Computed values

| Crystal | Symmetry | System | Functional | Result |
|---|---|---|---|---|
| divanadium nitride | P-31m, no. 162 | Pt at an interstitial site (Pt_i) | DFT-r2SCAN | partial charge on platinum from Bader analysis -1.75 e; magnetic moment on the Pt atom 0 Bohr magnetons; relaxation volume 20.9 Å^3; closest Pt-V contact 2.26 angstrom |
| trinickel silicide | Pm-3m, no. 221 | added Pt atom, having taken the site of one Ni, which it pushed off | DFT-r2SCAN | partial charge on platinum from Bader analysis -0.84 e; magnetic moment on the Pt atom 0.02 Bohr magnetons; relaxation volume 24.3 Å^3; closest Pt-Ni contact 2.55 angstrom; closest Pt-Si contact 2.55 angstrom |
| titanium disilicide | Cmcm, no. 63 | Si-site Pt (Pt_Si), the lowest of the inequivalent sites | DFT-r2SCAN | partial charge on platinum from Bader analysis -1.51 e; magnetic moment on the Pt atom 0 Bohr magnetons; relaxation volume 2.9 Å^3; closest Pt-Si contact 2.47 angstrom; closest Pt-Ti contact 2.74 angstrom |